Relaxed structures from a DFT study of these cases:
- tetrakis(dimethylamido)hafnium adsorbed on a full inhibitor layer of aniline (bound by aniline → C6H6N* + ½ H2; 3.0 per nm²) on bare Rh(111)
- the reaction [C6H5N]H* + Hf(NMe2)4 → [C6H5N]Hf(NMe2)3* + HNMe2 (Hf(NMe2)4 = tetrakis(dimethylamido)hafnium) at a full inhibitor layer of aniline (bound by aniline → C6H6N* + ½ H2; 3.0 per nm²) on bare Rh(111)
- the reaction Hf(NMe2)4 → C8H23HfN4* + H* (by C-H scission; Hf(NMe2)4 = tetrakis(dimethylamido)hafnium) at a full inhibitor layer of aniline (bound by aniline → C6H6N* + ½ H2; 3.0 per nm²) on bare Rh(111)
- the reaction Hf(NMe2)4 → Hf(NMe2)3* + NMe2* (Hf(NMe2)4 = tetrakis(dimethylamido)hafnium) at a full inhibitor layer of aniline (bound by aniline → C6H6N* + ½ H2; 3.0 per nm²) on bare Rh(111)
- tetrakis(dimethylamido)hafnium adsorbed on a full inhibitor layer of aniline (bound by aniline → C6H6N* + ½ H2; 3.0 per nm²), less one molecule per cell, on bare Rh(111)
- the reaction Hf(NMe2)4 → C8H23HfN4* + H* (by C-H scission; Hf(NMe2)4 = tetrakis(dimethylamido)hafnium) at a full inhibitor layer of aniline (bound by aniline → C6H6N* + ½ H2; 3.0 per nm²), less one molecule per cell, on bare Rh(111)

They can include metastable forms and reference structures, such as a clean host or a free molecule. Learned potentials proposed many of the starting structures, and made any amorphous part.

A slab (C26H42HfN7Rh64, net moment 6.7 μB), relaxed in r2SCAN+rVV10 with the first 32 atoms held:
140
Lattice="10.7142 0 0 -5.3571 9.2788 0 0 0 30" pbc="T T F"
Rh 0 1.546 6
Rh 2.679 1.546 6
Rh 5.357 1.546 6
Rh 8.036 1.546 6
Rh -1.339 3.866 6
Rh 1.339 3.866 6
Rh 4.018 3.866 6
Rh 6.696 3.866 6
Rh -2.679 6.186 6
Rh 0 6.186 6
Rh 2.679 6.186 6
Rh 5.357 6.186 6
Rh -4.018 8.506 6
Rh -1.339 8.506 6
Rh 1.339 8.506 6
Rh 4.018 8.506 6
Rh 1.339 0.773 8.187
Rh 4.018 0.773 8.187
Rh 6.696 0.773 8.187
Rh 9.375 0.773 8.187
Rh 0 3.093 8.187
Rh 2.679 3.093 8.187
Rh 5.357 3.093 8.187
Rh 8.036 3.093 8.187
Rh -1.339 5.413 8.187
Rh 1.339 5.413 8.187
Rh 4.018 5.413 8.187
Rh 6.696 5.413 8.187
Rh -2.679 7.732 8.187
Rh 0 7.732 8.187
Rh 2.679 7.732 8.187
Rh 5.357 7.732 8.187
Rh 2.68 0.009 10.34
Rh 1.328 2.339 10.325
Rh 4.018 2.333 10.33
Rh 6.689 2.318 10.335
Rh 9.344 2.309 10.342
Rh -0.002 4.654 10.347
Rh 8.023 4.652 10.34
Rh 6.691 6.957 10.34
Rh 5.352 9.273 10.325
Rh 5.329 4.642 10.373
Rh 2.661 4.654 10.37
Rh 4.02 6.948 10.389
Rh -1.338 6.966 10.352
Rh 1.349 6.978 10.399
Rh -0.007 9.273 10.367
Rh 2.684 9.26 10.36
Rh -0.035 1.573 12.429
Rh 2.68 1.575 12.433
Rh 5.315 1.57 12.459
Rh -1.388 3.826 12.463
Rh 6.691 3.837 12.474
Rh 0.006 6.225 12.485
Rh -4.004 8.579 12.505
Rh 8.029 1.512 12.584
Rh 1.249 3.877 12.647
Rh -2.634 6.133 12.597
Rh 2.684 6.194 12.601
Rh 5.401 6.187 12.556
Rh -1.368 8.515 12.597
Rh 4.087 8.506 12.575
Rh 1.332 8.551 12.618
Rh 4.002 3.864 12.66
N 7.336 0.468 14.233
C 5.969 8.088 14.547
C 1.672 3.133 14.587
C 3.12 3.205 14.646
C -3.372 6.008 14.625
C 6.026 6.63 14.553
C -2.168 6.765 14.626
C -2.207 8.212 14.587
N 4.708 8.658 14.606
C -3.521 8.839 14.578
H 2.722 9.171 14.64
C 0.884 4.317 14.719
C 3.735 4.486 14.669
C 2.922 5.723 14.669
H 10.169 0.382 14.791
H 1.178 2.201 14.83
H 1.791 0.584 14.927
H 7.489 3.003 14.918
H 3.676 2.35 15.021
H -0.147 4.201 15.03
H 7.379 4.993 15.002
H -1.246 6.314 14.98
H 4.724 4.522 15.106
C 1.546 5.546 15.124
H 3.406 6.591 15.114
H -1.428 8.745 15.123
H 5.265 6.189 15.182
C 6.619 1.096 15.295
C 6.816 2.453 15.572
N 0.947 6.355 15.965
H 0.309 8.575 15.962
H 1.57 7.145 16.136
C 5.817 0.348 16.159
H -0.813 2.611 16.345
C 6.226 3.042 16.684
H 6.41 4.091 16.901
H -1.537 4.087 17.002
H -1.867 6.33 17.059
H 1.488 1.959 17.157
C 5.22 0.942 17.264
C -0.881 3.246 17.251
H 4.528 6.276 17.261
C 5.421 2.291 17.534
N 0.408 3.703 17.705
H 3.688 4.777 17.688
H -2.266 7.928 17.687
H 3.443 8.434 17.746
H 4.611 0.333 17.922
H -1.402 2.637 18.009
C 1.269 2.592 18.035
C 3.908 5.793 18.037
C -1.972 6.904 17.98
Hf 0.838 5.636 18.338
N 2.695 6.527 18.284
H 4.969 2.749 18.406
H 2.225 2.943 18.433
H -2.82 6.483 18.547
C 2.946 7.917 18.587
N -0.748 6.878 18.746
H 0.817 1.935 18.797
H 2.009 8.445 18.788
H 4.542 5.705 18.937
H 3.598 8.043 19.468
H -1.19 8.626 19.859
C -0.907 7.571 20.007
H -0.658 3.965 20.231
N 1.152 5.036 20.296
H -1.694 7.116 20.627
H 0.022 7.55 20.581
H 2.947 6.002 20.756
C 0.137 4.225 20.935
C 2.183 5.392 21.238
H 0.554 3.284 21.329
H 2.672 4.5 21.663
H -0.327 4.749 21.786
H 1.78 5.959 22.093

A slab (C26H42HfN7Rh64, net moment 6.9 μB), relaxed in r2SCAN+rVV10 with the first 32 atoms held:
140
Lattice="10.7142 0 0 -5.3571 9.2788 0 0 0 30" pbc="T T F"
Rh 0 1.546 6
Rh 2.679 1.546 6
Rh 5.357 1.546 6
Rh 8.036 1.546 6
Rh -1.339 3.866 6
Rh 1.339 3.866 6
Rh 4.018 3.866 6
Rh 6.696 3.866 6
Rh -2.679 6.186 6
Rh 0 6.186 6
Rh 2.679 6.186 6
Rh 5.357 6.186 6
Rh -4.018 8.506 6
Rh -1.339 8.506 6
Rh 1.339 8.506 6
Rh 4.018 8.506 6
Rh 1.339 0.773 8.187
Rh 4.018 0.773 8.187
Rh 6.696 0.773 8.187
Rh 9.375 0.773 8.187
Rh 0 3.093 8.187
Rh 2.679 3.093 8.187
Rh 5.357 3.093 8.187
Rh 8.036 3.093 8.187
Rh -1.339 5.413 8.187
Rh 1.339 5.413 8.187
Rh 4.018 5.413 8.187
Rh 6.696 5.413 8.187
Rh -2.679 7.732 8.187
Rh 0 7.732 8.187
Rh 2.679 7.732 8.187
Rh 5.357 7.732 8.187
Rh 1.328 2.333 10.315
Rh 4.018 2.334 10.328
Rh 6.683 2.325 10.34
Rh 9.338 2.314 10.347
Rh 8.026 4.653 10.342
Rh 6.698 6.953 10.342
Rh -5.354 9.274 10.313
Rh -2.67 9.277 10.341
Rh 2.683 9.27 10.347
Rh 5.326 4.64 10.373
Rh -0.007 4.662 10.366
Rh 2.655 4.65 10.358
Rh -1.332 6.955 10.392
Rh 1.342 6.971 10.393
Rh 4.02 6.95 10.379
Rh -0.013 9.269 10.362
Rh -0.038 1.567 12.417
Rh 2.682 1.569 12.43
Rh 5.309 1.568 12.458
Rh -1.402 3.83 12.47
Rh 6.684 3.838 12.48
Rh 2.719 6.189 12.543
Rh 5.383 6.198 12.545
Rh 4.096 8.527 12.535
Rh -3.999 8.576 12.509
Rh 1.36 8.578 12.545
Rh 8.011 1.542 12.624
Rh 1.246 3.829 12.596
Rh -2.649 6.128 12.622
Rh 0.035 6.283 12.613
Rh -1.382 8.511 12.623
Rh 4.004 3.861 12.687
N 7.406 0.381 14.259
C 5.945 8.125 14.529
H 2.863 9.096 14.519
C 1.632 3.098 14.61
C 0.825 4.256 14.624
C 1.409 5.574 14.643
C 2.848 5.714 14.63
C 7.139 5.955 14.646
C 5.884 6.667 14.552
C -2.236 8.078 14.623
C -3.5 8.802 14.582
N 4.715 8.755 14.576
H 10.213 0.48 14.73
C 3.069 3.205 14.651
C 3.671 4.495 14.703
C -2.333 6.628 14.688
N 0.521 6.586 14.686
H 5.76 2.446 14.796
H 0.999 7.481 14.775
H 1.872 0.547 14.936
H 1.162 2.166 14.897
H -0.217 4.185 14.909
H 3.618 2.346 15.012
H 7.105 4.924 14.995
H -1.461 6.114 15.057
H 3.241 6.624 15.079
H 4.642 4.556 15.18
H 5.079 6.304 15.175
H -1.414 8.535 15.178
C 6.738 0.663 15.459
C 5.887 1.756 15.633
H -1.845 3.401 15.718
H 9.252 1.81 16.381
H 2.317 8.271 16.449
C 1.626 9.102 16.562
C 8.982 2.833 16.659
C 5.285 1.989 16.866
H 4.63 2.844 16.997
H -0.995 5.446 17.025
H 7.986 2.799 17.127
H -3.397 8.254 17.115
H 1.769 4.975 17.173
H 4.807 8.634 17.177
N -0.744 3.404 17.542
H 3.517 4.916 17.458
C 6.379 0.058 17.785
H 2.997 0.182 17.889
C 5.526 1.145 17.946
C -1.064 4.776 17.895
C 2.531 4.873 17.949
C -3.292 8.902 17.996
N 0.945 0.526 18.132
C 5.03 9.1 18.148
H -2.079 4.868 18.312
H 9.555 0.508 18.368
H -0.362 5.162 18.643
H 2.467 5.757 18.608
H 1.228 8.675 18.619
Hf 0.677 2.462 18.665
N 2.351 3.642 18.686
H 5.058 1.339 18.903
H -3.201 8.241 18.873
H 5.01 8.315 18.919
H 4.355 3.513 19.358
C 3.327 3.522 19.75
H 3.174 2.598 20.316
H 3.26 4.361 20.461
N 0.126 2.393 20.631
H 0.153 4.492 20.784
H 0.075 0.311 20.871
C -0.13 1.221 21.437
C -0.097 3.61 21.383
H -1.144 3.713 21.706
H 9.539 1.179 21.783
H 0.507 1.206 22.336
H 0.53 3.643 22.288

A slab (C18H18N3Rh64, net moment 7 μB), relaxed in r2SCAN+rVV10 with the first 32 atoms held:
103
Lattice="10.7142 0 0 -5.3571 9.2788 0 0 0 27.5" pbc="T T F"
Rh 0 1.546 6
Rh 2.679 1.546 6
Rh 5.357 1.546 6
Rh 8.036 1.546 6
Rh -1.339 3.866 6
Rh 1.339 3.866 6
Rh 4.018 3.866 6
Rh 6.696 3.866 6
Rh -2.679 6.186 6
Rh 0 6.186 6
Rh 2.679 6.186 6
Rh 5.357 6.186 6
Rh -4.018 8.506 6
Rh -1.339 8.506 6
Rh 1.339 8.506 6
Rh 4.018 8.506 6
Rh 1.339 0.773 8.187
Rh 4.018 0.773 8.187
Rh 6.696 0.773 8.187
Rh 9.375 0.773 8.187
Rh 0 3.093 8.187
Rh 2.679 3.093 8.187
Rh 5.357 3.093 8.187
Rh 8.036 3.093 8.187
Rh -1.339 5.413 8.187
Rh 1.339 5.413 8.187
Rh 4.018 5.413 8.187
Rh 6.696 5.413 8.187
Rh -2.679 7.732 8.187
Rh 0 7.732 8.187
Rh 2.679 7.732 8.187
Rh 5.357 7.732 8.187
Rh 1.328 2.333 10.314
Rh 4.019 2.335 10.328
Rh 6.686 2.323 10.338
Rh 9.341 2.315 10.344
Rh -2.687 4.654 10.339
Rh 6.698 6.953 10.34
Rh -5.353 9.272 10.315
Rh -2.67 9.277 10.341
Rh 2.685 9.27 10.349
Rh 2.654 4.649 10.358
Rh 5.326 4.639 10.37
Rh -0.006 4.663 10.365
Rh 4.02 6.95 10.379
Rh -1.333 6.956 10.394
Rh 1.344 6.974 10.397
Rh -0.012 9.269 10.362
Rh -0.035 1.563 12.415
Rh 2.684 1.564 12.427
Rh 5.312 1.567 12.456
Rh -1.398 3.831 12.464
Rh 6.687 3.839 12.474
Rh 2.718 6.186 12.546
Rh 5.384 6.197 12.538
Rh 4.097 8.523 12.54
Rh -3.995 8.572 12.513
Rh 8.019 1.541 12.616
Rh 1.248 3.826 12.6
Rh -2.647 6.128 12.623
Rh 0.036 6.281 12.612
Rh -1.379 8.51 12.626
Rh 1.36 8.581 12.553
Rh 4.004 3.859 12.688
N 7.413 0.407 14.257
C 5.881 6.654 14.546
C 5.939 8.111 14.539
H 2.853 9.103 14.527
C 1.643 3.084 14.605
C 3.081 3.2 14.648
C 0.822 4.235 14.631
C 2.837 5.705 14.643
C 7.134 5.939 14.643
C -2.244 8.058 14.637
N 4.709 8.739 14.584
C -3.505 8.784 14.597
H 10.2 0.462 14.745
C 3.669 4.494 14.709
C 1.399 5.558 14.654
C -2.338 6.609 14.7
N 0.514 6.571 14.686
H 5.941 2.605 14.765
H 0.995 7.465 14.769
H 1.873 0.532 14.935
H 1.181 2.146 14.877
H -0.224 4.151 14.911
H 3.643 2.346 15.006
H 7.097 4.906 14.984
H -1.471 6.094 15.081
H 3.227 6.62 15.081
H 4.641 4.562 15.178
H 5.072 6.288 15.159
H -1.417 8.515 15.184
C 6.766 0.755 15.454
C 6.017 1.922 15.613
H 2.196 8.304 16.468
C 1.575 9.189 16.566
C 5.433 2.219 16.839
H 4.868 3.137 16.955
C 6.334 0.205 17.779
C 5.574 1.362 17.924
H 1.114 8.813 18.619
H 5.114 1.602 18.874

A slab (C26H42HfN7Rh64, net moment 7.6 μB), relaxed in r2SCAN+rVV10 with the first 32 atoms held:
140
Lattice="10.7142 0 0 -5.3571 9.2788 0 0 0 30" pbc="T T F"
Rh 0 1.546 6
Rh 2.679 1.546 6
Rh 5.357 1.546 6
Rh 8.036 1.546 6
Rh -1.339 3.866 6
Rh 1.339 3.866 6
Rh 4.018 3.866 6
Rh 6.696 3.866 6
Rh -2.679 6.186 6
Rh 0 6.186 6
Rh 2.679 6.186 6
Rh 5.357 6.186 6
Rh -4.018 8.506 6
Rh -1.339 8.506 6
Rh 1.339 8.506 6
Rh 4.018 8.506 6
Rh 1.339 0.773 8.187
Rh 4.018 0.773 8.187
Rh 6.696 0.773 8.187
Rh 9.375 0.773 8.187
Rh 0 3.093 8.187
Rh 2.679 3.093 8.187
Rh 5.357 3.093 8.187
Rh 8.036 3.093 8.187
Rh -1.339 5.413 8.187
Rh 1.339 5.413 8.187
Rh 4.018 5.413 8.187
Rh 6.696 5.413 8.187
Rh -2.679 7.732 8.187
Rh 0 7.732 8.187
Rh 2.679 7.732 8.187
Rh 5.357 7.732 8.187
Rh 1.328 2.333 10.312
Rh 4.021 2.335 10.325
Rh 6.687 2.325 10.34
Rh -2.685 4.651 10.345
Rh 6.698 6.952 10.337
Rh -5.355 9.276 10.31
Rh -2.671 9.278 10.334
Rh 9.336 2.314 10.352
Rh 2.656 4.647 10.357
Rh 5.332 4.637 10.371
Rh -0.007 4.662 10.371
Rh 4.02 6.949 10.377
Rh -1.333 6.953 10.394
Rh 1.344 6.971 10.398
Rh -0.014 9.268 10.357
Rh 2.683 9.273 10.353
Rh -0.019 1.559 12.415
Rh 2.683 1.563 12.423
Rh 5.303 1.557 12.452
Rh -1.369 3.846 12.488
Rh 6.665 3.851 12.495
Rh 2.718 6.185 12.548
Rh 5.381 6.202 12.537
Rh 4.093 8.521 12.527
Rh -3.997 8.567 12.503
Rh 1.342 8.564 12.539
Rh 1.263 3.824 12.604
Rh -2.652 6.145 12.619
Rh 0.036 6.271 12.624
Rh -1.38 8.511 12.628
Rh 8.018 1.495 12.668
Rh 4.009 3.855 12.696
H 8.041 3.09 13.51
N 7.385 0.317 14.306
C 5.883 6.679 14.543
C 5.942 8.132 14.522
H 10.216 0.485 14.642
C 1.686 3.095 14.608
C 0.864 4.244 14.639
C 2.864 5.722 14.649
C 7.138 5.974 14.638
C -2.237 8.093 14.627
C -3.504 8.811 14.576
N 4.709 8.755 14.567
H 2.82 8.997 14.556
H 5.892 2.507 14.737
C 3.124 3.215 14.66
C 3.703 4.515 14.711
C 1.429 5.57 14.672
C -2.333 6.643 14.689
N 0.531 6.572 14.725
H 1.006 7.472 14.781
H 1.868 0.568 14.886
H 1.216 2.156 14.873
H -0.185 4.156 14.892
H 3.689 2.363 15.02
H 7.084 4.937 14.957
H -1.454 6.131 15.042
H 3.255 6.645 15.072
H 4.683 4.591 15.165
H 5.081 6.317 15.168
H -1.418 8.552 15.188
C 6.804 0.726 15.505
C 6.055 1.902 15.631
H 9.016 1.88 15.623
H -2.166 3.976 15.862
C -1.073 1.883 16.512
H 2.319 8.367 16.599
C 1.712 9.264 16.677
H -0.502 0.998 16.769
C 5.606 2.325 16.874
H 5.052 3.255 16.943
C -1.849 4.077 16.902
H -1.319 5.025 17.011
H 2.147 1.945 17.196
H 1.797 0.214 17.302
N -0.987 2.956 17.268
H 3.31 5.058 17.389
H 7.974 4.088 17.536
H 1.113 6.357 17.487
C 6.599 0.405 17.912
C 2.149 1.081 17.88
C 5.871 1.587 18.025
H 3.197 0.904 18.155
C 3.075 4.696 18.401
H 3.518 3.706 18.522
C 1.015 5.941 18.499
N 1.647 4.637 18.623
H -0.059 5.88 18.723
H 1.467 9.095 18.795
Hf 0.379 3.106 18.911
N 1.307 1.335 19.041
H 5.521 1.93 18.993
H 3.559 5.375 19.118
H 1.446 6.658 19.212
H -4.462 8.589 19.468
C 1.272 0.22 19.958
H 8.978 1.66 19.951
H -3.083 9.269 20.346
N -0.785 3.459 20.516
H 7.893 2.87 20.632
C 8.905 2.448 20.714
H 0.625 0.446 20.808
H -0.077 5.266 21.292
H -1.834 5.055 21.42
C -0.866 4.536 21.475
H 8.992 1.964 21.697
H -0.753 4.167 22.504

A slab (C26H42HfN7Rh64, net moment 7.3 μB), relaxed in r2SCAN+rVV10 with the first 32 atoms held:
140
Lattice="10.7142 0 0 -5.3571 9.2788 0 0 0 30" pbc="T T F"
Rh 0 1.546 6
Rh 2.679 1.546 6
Rh 5.357 1.546 6
Rh 8.036 1.546 6
Rh -1.339 3.866 6
Rh 1.339 3.866 6
Rh 4.018 3.866 6
Rh 6.696 3.866 6
Rh -2.679 6.186 6
Rh 0 6.186 6
Rh 2.679 6.186 6
Rh 5.357 6.186 6
Rh -4.018 8.506 6
Rh -1.339 8.506 6
Rh 1.339 8.506 6
Rh 4.018 8.506 6
Rh 1.339 0.773 8.187
Rh 4.018 0.773 8.187
Rh 6.696 0.773 8.187
Rh 9.375 0.773 8.187
Rh 0 3.093 8.187
Rh 2.679 3.093 8.187
Rh 5.357 3.093 8.187
Rh 8.036 3.093 8.187
Rh -1.339 5.413 8.187
Rh 1.339 5.413 8.187
Rh 4.018 5.413 8.187
Rh 6.696 5.413 8.187
Rh -2.679 7.732 8.187
Rh 0 7.732 8.187
Rh 2.679 7.732 8.187
Rh 5.357 7.732 8.187
Rh 2.686 -0.001 10.333
Rh 1.328 2.335 10.313
Rh 4.021 2.336 10.325
Rh 6.687 2.327 10.337
Rh -2.685 4.65 10.349
Rh 6.698 6.952 10.337
Rh -5.353 9.276 10.31
Rh 2.684 9.272 10.349
Rh 9.337 2.315 10.354
Rh 2.654 4.646 10.359
Rh 5.33 4.637 10.371
Rh -0.011 4.662 10.375
Rh 4.021 6.949 10.378
Rh -1.333 6.953 10.391
Rh 1.345 6.969 10.394
Rh -0.014 9.267 10.352
Rh -0.016 1.557 12.416
Rh 2.684 1.563 12.422
Rh 5.303 1.556 12.449
Rh -1.37 3.843 12.504
Rh 6.659 3.847 12.495
Rh 5.383 6.2 12.538
Rh 4.1 8.522 12.529
Rh -3.996 8.567 12.507
Rh 1.347 8.562 12.529
Rh 8.021 1.492 12.648
Rh 1.259 3.826 12.613
Rh -2.649 6.145 12.615
Rh 2.721 6.185 12.551
Rh 0.039 6.278 12.619
Rh -1.379 8.511 12.624
Rh 4.005 3.854 12.706
H 8.019 3.089 13.494
N 7.403 0.297 14.291
C 5.897 6.672 14.542
C 5.953 8.128 14.527
H 2.857 9 14.531
C 1.655 3.117 14.624
C 0.856 4.286 14.647
C 7.156 5.969 14.625
C -2.224 8.092 14.624
N 4.717 8.748 14.586
C -3.495 8.807 14.581
H 10.219 0.477 14.7
H 5.633 2.273 14.675
C 3.094 3.222 14.669
C 3.697 4.512 14.722
C 1.443 5.603 14.668
C 2.877 5.734 14.656
C -2.315 6.64 14.679
N 0.55 6.612 14.712
H -0.207 4.236 14.848
H 1.032 7.509 14.763
H 1.869 0.563 14.898
H 1.185 2.176 14.881
H 7.115 4.93 14.94
H 3.638 2.355 15.021
H -1.437 6.125 15.035
H 3.281 6.654 15.073
H 4.677 4.573 15.179
H 5.1 6.302 15.171
H -1.402 8.551 15.18
C 6.844 0.706 15.492
C 5.921 1.754 15.593
H -1.165 2.291 15.663
H 7.855 3.053 15.717
C 8.871 3.025 16.09
H 2.674 8.594 16.619
C 7.291 0.107 16.688
C 5.497 2.203 16.834
H 2.801 0.664 16.933
H 4.822 3.05 16.876
N -1.441 3.8 17.057
H -4.814 8.768 17.092
H -2.174 5.765 17.202
H 1.563 6.71 17.164
H 7.3 4.503 17.323
H 3.805 5.492 17.485
C -2.392 4.77 17.598
H 9.892 0.391 17.743
N 0.984 1.456 17.71
H 2.943 2.228 17.709
C 2.421 1.264 17.77
H 0.128 5.973 17.833
C 0.25 0.218 17.858
C 6.842 0.547 17.924
C 5.943 1.608 18.011
Hf 0.498 3.394 17.972
C 1.207 6.111 18.007
N 1.896 4.833 18.102
C 3.308 5.004 18.337
H 3.794 4.043 18.512
H 2.738 0.777 18.704
H -2.296 4.794 18.684
H 7.209 0.068 18.826
H -4.932 9.039 18.844
H 1.314 6.701 18.929
H 5.605 1.969 18.976
H 3.485 5.631 19.224
H 9.136 1.91 19.333
N -0.273 3.489 19.835
C -1.297 2.527 20.192
H 8.501 3.029 20.539
H 0.848 5.052 20.66
C 0.059 4.355 20.943
H -0.965 1.853 20.995
H -0.815 4.937 21.274
H 0.408 3.779 21.812

A slab (C18H18N3Rh64, net moment 7.6 μB), relaxed in r2SCAN+rVV10 with the first 32 atoms held:
103
Lattice="10.7142 0 0 -5.3571 9.2788 0 0 0 27.5" pbc="T T F"
Rh 0 1.546 6
Rh 2.679 1.546 6
Rh 5.357 1.546 6
Rh 8.036 1.546 6
Rh -1.339 3.866 6
Rh 1.339 3.866 6
Rh 4.018 3.866 6
Rh 6.696 3.866 6
Rh -2.679 6.186 6
Rh 0 6.186 6
Rh 2.679 6.186 6
Rh 5.357 6.186 6
Rh -4.018 8.506 6
Rh -1.339 8.506 6
Rh 1.339 8.506 6
Rh 4.018 8.506 6
Rh 1.339 0.773 8.187
Rh 4.018 0.773 8.187
Rh 6.696 0.773 8.187
Rh 9.375 0.773 8.187
Rh 0 3.093 8.187
Rh 2.679 3.093 8.187
Rh 5.357 3.093 8.187
Rh 8.036 3.093 8.187
Rh -1.339 5.413 8.187
Rh 1.339 5.413 8.187
Rh 4.018 5.413 8.187
Rh 6.696 5.413 8.187
Rh -2.679 7.732 8.187
Rh 0 7.732 8.187
Rh 2.679 7.732 8.187
Rh 5.357 7.732 8.187
Rh 10.708 0 10.332
Rh 1.347 2.324 10.341
Rh 6.696 2.3 10.327
Rh 9.361 2.314 10.332
Rh 2.677 4.639 10.329
Rh 5.345 4.641 10.322
Rh -2.675 4.67 10.331
Rh -0.008 4.658 10.334
Rh -4.012 6.977 10.322
Rh 4.001 6.962 10.343
Rh 2.691 0.018 10.382
Rh 4.017 2.315 10.355
Rh -1.337 6.97 10.405
Rh 1.326 6.964 10.399
Rh -0.003 9.251 10.398
Rh 2.684 9.263 10.407
Rh -0.057 1.564 12.443
Rh 6.708 3.863 12.417
Rh 5.364 6.159 12.411
Rh 5.358 1.54 12.458
Rh -1.379 3.862 12.456
Rh 1.281 3.851 12.472
Rh 2.713 6.154 12.518
Rh -4.027 8.591 12.513
Rh 2.657 1.639 12.634
Rh 8.043 1.576 12.603
Rh 4.102 3.855 12.625
Rh -2.7 6.163 12.636
Rh 0.012 6.156 12.589
Rh 4.078 8.456 12.607
Rh -1.345 8.532 12.732
Rh 1.367 8.536 12.663
H 6.347 1.961 14.321
C -3.779 6.557 14.539
C -4.499 7.831 14.491
N 4.824 7.877 14.546
C 2.454 2.652 14.628
C 1.308 3.538 14.554
C 3.931 4.653 14.637
C 1.468 4.962 14.554
C 2.796 5.55 14.558
N 0.354 5.747 14.624
C -3.728 9.033 14.586
C 7.364 1.794 14.725
C 3.769 3.248 14.68
C -2.365 6.53 14.701
N 1.63 8.705 14.694
C -2.284 9.001 14.721
C -1.611 7.766 14.757
H 1.072 0.631 14.892
H 0.348 3.164 14.902
H 7.737 3.903 14.948
H 6.387 5.7 14.904
H 0.647 6.672 14.919
H 4.842 5.08 15.025
H 4.569 8.765 14.986
H 3.597 0.565 15.148
H 4.575 2.643 15.083
H -1.884 5.661 15.128
H 2.955 6.494 15.068
H 1.974 7.859 15.133
H -0.645 7.773 15.234
C 7.593 0.485 15.259
H 2.313 1.813 15.291
C 8.001 2.917 15.318
C 8.463 0.375 16.377
C 8.892 2.769 16.355
H -1.318 3.63 16.778
H 3.272 8.674 16.815
C 9.1 1.483 16.892
H 9.768 1.361 17.738

A slab (C26H42HfN7Rh64, net moment 8 μB), relaxed in r2SCAN+rVV10 with the first 32 atoms held:
140
Lattice="10.7142 0 0 -5.3571 9.2788 0 0 0 30" pbc="T T F"
Rh 0 1.546 6
Rh 2.679 1.546 6
Rh 5.357 1.546 6
Rh 8.036 1.546 6
Rh -1.339 3.866 6
Rh 1.339 3.866 6
Rh 4.018 3.866 6
Rh 6.696 3.866 6
Rh -2.679 6.186 6
Rh 0 6.186 6
Rh 2.679 6.186 6
Rh 5.357 6.186 6
Rh -4.018 8.506 6
Rh -1.339 8.506 6
Rh 1.339 8.506 6
Rh 4.018 8.506 6
Rh 1.339 0.773 8.187
Rh 4.018 0.773 8.187
Rh 6.696 0.773 8.187
Rh 9.375 0.773 8.187
Rh 0 3.093 8.187
Rh 2.679 3.093 8.187
Rh 5.357 3.093 8.187
Rh 8.036 3.093 8.187
Rh -1.339 5.413 8.187
Rh 1.339 5.413 8.187
Rh 4.018 5.413 8.187
Rh 6.696 5.413 8.187
Rh -2.679 7.732 8.187
Rh 0 7.732 8.187
Rh 2.679 7.732 8.187
Rh 5.357 7.732 8.187
Rh 1.341 2.338 10.342
Rh 4.009 2.32 10.343
Rh 6.686 2.301 10.312
Rh 9.358 2.316 10.313
Rh -2.679 4.651 10.311
Rh 5.351 4.655 10.329
Rh -4.017 6.978 10.331
Rh -1.329 6.979 10.341
Rh 5.335 9.277 10.329
Rh 2.679 0.024 10.369
Rh -0.023 4.645 10.383
Rh 2.668 4.647 10.352
Rh 1.348 6.966 10.385
Rh 4.014 6.953 10.384
Rh -0.01 9.256 10.414
Rh 2.669 9.261 10.437
Rh -0.023 1.566 12.42
Rh 6.685 3.869 12.395
Rh 5.356 1.54 12.467
Rh -2.619 6.171 12.456
Rh -0.006 6.198 12.483
Rh -4.035 8.614 12.492
Rh 8.023 1.579 12.565
Rh 2.661 1.662 12.606
Rh -1.381 3.817 12.611
Rh 1.264 3.891 12.559
Rh 4.087 3.883 12.554
Rh 2.694 6.153 12.583
Rh 5.477 6.185 12.557
Rh 4.062 8.472 12.604
Rh -1.377 8.536 12.726
Rh 1.352 8.536 12.701
N 8.475 2.734 14.241
H 6.714 3.929 14.446
C -2.713 6.401 14.515
C 6.546 6.568 14.53
C 5.999 7.908 14.543
C 2.536 2.611 14.574
C 3.845 3.203 14.594
C 4.002 4.6 14.567
C 2.894 5.54 14.632
C -1.827 7.541 14.641
N 4.633 8.122 14.641
C -3.808 9.007 14.568
H -0.553 1.575 14.661
C 1.415 3.555 14.661
N 1.7 8.403 14.699
C -2.377 8.837 14.694
H 2.615 7.977 14.79
H 1.119 0.669 14.879
H 4.682 2.61 14.929
H 4.942 4.97 14.916
H 5.166 0.857 15.019
C 7.403 3.308 15.044
C 1.625 4.936 14.957
H -2.319 5.497 14.961
H 4.499 9.054 15.023
H 0.499 3.163 15.066
H -0.849 7.369 15.069
H 3.524 0.317 15.226
H 2.426 1.749 15.216
C 9.305 2.013 15.183
H 6.041 5.885 15.201
H 3.154 6.437 15.181
H 6.825 2.518 15.526
H 0.903 6.629 15.583
H 8.724 1.224 15.673
N 0.699 5.626 15.672
H 7.819 3.952 15.833
C 1.374 9.022 15.863
C 5.649 0.63 15.963
H -1.036 2.681 15.97
H 2.972 8.12 17.006
C 2.108 8.776 17.054
C 5.283 1.212 17.164
H 4.44 1.898 17.19
H -2.473 7.656 17.265
H 1.633 1.555 17.447
Hf 0.023 5.029 17.597
H 6.873 5.621 17.629
H 2.311 3.17 17.662
H 3.031 5.411 17.66
H -0.766 7.641 17.725
H 9.984 1.164 17.824
C 1.558 2.475 18.047
N 0.227 3.043 17.965
N -1.782 5.804 18.043
C -1.76 7.261 18.002
C 7.106 0.098 18.247
C 6.005 0.953 18.328
H 8.928 2.491 18.29
C -0.774 2.096 18.408
H 7.613 4.199 18.38
C 7.621 5.291 18.366
C 2.792 5.745 18.676
H 3.295 6.713 18.82
N 1.362 5.866 18.864
H -2.002 7.693 18.983
H 1.835 2.218 19.081
H 2.345 9.183 19.133
H 5.725 1.41 19.269
H 3.245 5.033 19.383
H 7.285 5.643 19.352
H -0.636 1.828 19.466
C 1.032 6.417 20.161
H -0.05 6.507 20.277
H 1.468 7.416 20.297
H 1.405 5.779 20.976
